Calculated properties

r2SCAN gives the (110) surface of Sr2TaN3 (space group Cmcm) (remark: on (110), next to N and Sr) a barrier to splitting adsorbed H2 in r2SCAN of 0.14 eV and a transition-state energy for splitting H2 in r2SCAN of -0.08 eV.
r2SCAN gives the (001) surface of Mg2RhAgSb2 (space group P-42m) (remark: on (001), next to Ag, Mg and Rh) a barrier to splitting adsorbed H2 in r2SCAN of 1.09 eV, a barrier to splitting gaseous H2 in r2SCAN of 0.97 eV, an energy of H2's fragments side by side in r2SCAN of 0.16 eV and a transition-state energy for splitting H2 in r2SCAN of 0.97 eV.